Task: estimate the ωB97M-V//PBE0-D3(BJ) result for the gas-phase reaction Zn(OtBu)2 + HF → ZnF(OtBu) + tBuOH (remark: not checked against measurements; the saddle lies below the separated products; the reactants first form a complex; the barrier from the reactants' complex may be much higher).
Answer: activation enthalpy at 298 K (one step, from separated reactants) -53.0 kJ/mol, Gibbs energy of activation at 298 K and 1 bar (one step, from separated reactants) -9 kJ/mol, Gibbs energy of activation at 500 K and 1 bar (one step, from separated reactants) 21 kJ/mol and Gibbs energy of activation at 700 K and 1 bar (one step, from separated reactants) 53 kJ/mol

Q: What does PW6B95-D3(BJ)//ωB97X-D3(BJ) give for the vapor-phase conversion of WO2Cl2 and CO to WOCl2 and CO2 via oxygen transfer (remark: the same calculation in ωB97M-V missed its lab check on activation energies; the saddle lies below the separated products; strong spin-orbit coupling is left out)?
A: The activation enthalpy at 298 K (from separated reactants, singlet path) is 96.8 kJ/mol.

Task: estimate the PBE0-D3(BJ) result for the gas-phase reaction Sn(OMe)2 → SnH(OMe) + HCHO (remark: not checked against measurements; the saddle lies below the separated products).
Answer: activation enthalpy at 298 K (one step) 148.6 kJ/mol and activation entropy at 298 K and 1 bar (one step) 2 J/(mol K)

Task: estimate the PBE0-D3(BJ) result for the gas-phase reaction VO(OtBu)3 → VO(OH)(OtBu)2 + Me2C=CH2 (remark: not checked against measurements).
Answer: activation enthalpy at 298 K (one step) 216.5 kJ/mol and activation entropy at 298 K and 1 bar (one step) 20 J/(mol K)

Q: What does CCSD(T)//PBE0-D3(BJ) give for the gas-phase reaction InH2(SiMe3) → InH + SiHMe3 (remark: not checked against measurements)?
A: The activation enthalpy at 298 K (one step) is 118.7 kJ/mol.

Task: estimate the PW6B95-D3(BJ)//ωB97X-D3(BJ) result for the gas-phase oxidative addition CoCp(CO) + CH4 → CoH(CH3)Cp(CO) (remark: the same calculation in ωB97M-V missed its lab check on activation energies).
Answer: activation enthalpy at 298 K (from separated reactants, singlet path) 96.6 kJ/mol

Task: estimate the PBE0-D3(BJ) result for the gas-phase reaction GaH2(NEtMe) → GaH2(NHMe) + C2H4 (remark: not checked against measurements).
Answer: activation enthalpy at 298 K (one step) 292.2 kJ/mol and activation entropy at 298 K and 1 bar (one step) 2 J/(mol K)

Q: What does PW6B95-D3(BJ)//ωB97X-D3(BJ) give for the gas-phase oxidative addition Mo(CH2CHCH2)Cp(CO) + SiH2Cl2 → Mo(CH2CHCH2)(SiH2Cl)CpCl(CO) (remark: the same calculation in ωB97M-V missed its lab check on activation energies; part of the path wasn't followed, so the barrier may be higher)?
A: The activation enthalpy at 298 K (from separated reactants, singlet path) is -36.7 kJ/mol.

Task: estimate the r2SCAN-D4//ωB97X-D3(BJ) result for the abstraction reaction CuCl(g) + CH3(g) → Cu(g) + CH3Cl(g) (remark: the same calculation in ωB97M-V missed its lab check on activation energies; the saddle lies below the separated products).
Answer: activation enthalpy at 298 K (from separated reactants, doublet path) 14.7 kJ/mol

Task: estimate the r2SCAN-D4//ωB97X-D3(BJ) result for the gas-phase silylation Ru(Me-amd)2(CO)2 + SiH4 → Ru(Me-amd)(SiH3)(CO)2 + HMe-amd (HMe-amd: N,N'-dimethylacetamidine, Me-amd: N,N'-dimethylacetamidinate) (remark: not checked against measurements).
Answer: activation enthalpy at 298 K (from separated reactants, singlet path) 49.2 kJ/mol

Task: estimate the ωB97M-V//PBE0-D3(BJ) result for the gas-phase reaction InH2Br → InH + HBr (remark: not checked against measurements).
Answer: activation enthalpy at 298 K (one step) 188.5 kJ/mol, Gibbs energy of activation at 298 K and 1 bar (one step) 186 kJ/mol, Gibbs energy of activation at 500 K and 1 bar (one step) 185 kJ/mol and Gibbs energy of activation at 700 K and 1 bar (one step) 184 kJ/mol

Task: estimate the ωB97M(2)//PBE0-D3(BJ) result for the gas-phase reaction Si(iBu)F3 → SiHF3 + Me2C=CH2 (remark: not checked against measurements).
Answer: activation enthalpy at 298 K (one step) 306.8 kJ/mol